1. monoclinic NiCu$_2$ in C2/m, No. 12, on the lattice of PtCu2: r2SCAN (remark: doubtful: the average over energy may be far from the value at the Fermi level itself, and can even change the other way) density of states within about 0.2 eV of the Fermi level 0.868 states/eV per atom
2. tetragonal Mg$_2$ScPb in P4/mmm, No. 123: PET-OMAD-S (machine-learned potential) lowest optical phonon at the zone centre (negative if imaginary) 118.9 cm⁻¹
3. zinc-blende AlP, +1% uniaxial strain along [110]: rSCAN energy relative to the unstrained cell 0.824 meV/atom, uniaxial stress, positive in tension 1.343 GPa
4. monoclinic Ga$_2$Al$_2$B$_2$Sb$_3$P$_3$ in C2, No. 5: r2SCAN density 4.462 g/cm³, mean distance to the nearest neighbour 2.287 Å, lattice constant a 5.447 Å, lattice constant b 16.78 Å, lattice constant c 5.482 Å, β of the conventional cell 90.23 °
5. orthorhombic ZrTaNb$_2$N$_4$ in Pmm2, No. 25: HSEsol+SOC density of states within about 0.2 eV of the Fermi level 0.295 states/eV per atom
6. triclinic NaAlP$_2$SeS$_5$ in P1, No. 1: HSE06+D3 mean distance from S to its nearest neighbour 2.029 Å
7. hexagonal YGaCO in P6$_3$mc, No. 186: PBEsol energy of formation -1.4 eV/atom
8. orthorhombic FeCoNiPt in Pmmm, No. 47: HSE06 volume 13 Å³/atom
9. tetragonal Ti$_2$TaSi$_2$ in P4/mbm, No. 127: MS-PBEl density of states within about 0.2 eV of the Fermi level 0.435 states/eV per atom
10. hexagonal SiS$_2$ in P6$_3$22, No. 182: N12 calculated band gap 1.7 eV
11. GaAlNAs in P2221, -2% biaxial strain in the (010) plane: HSE06 (remark: doubtful: the average over energy may be far from the value at the Fermi level itself, and can even change the other way) density of states within about 0.2 eV of the Fermi level 0.092 states/eV per atom
12. Cu2ZnSnS2TeSe in Cm: r2SCAN volume 23 Å³/atom
13. Al2PSb in R-3m: r2SCAN density of states within about 0.2 eV of the Fermi level 0.326 states/eV per atom
14. orthorhombic TiGe in Pnma, No. 62, on the lattice of TiSi: PBEsol (remark: doubtful) phonon-limited resistivity at 300 K 20 μΩ cm; vs expt.: unstrained TiGe (Pnma): resistivity 152.2 μΩ cm (298 K)
15. monoclinic Sr$_2$SbSnBi in P2$_1$/m, No. 11: PET-MAD-S 1.6 (machine-learned potential) bulk modulus 28 GPa
16. tetragonal Zr$_2$Pd$_3$Ag in P4mm, No. 99: LDA density of states within about 0.2 eV of the Fermi level 0.360 states/eV per atom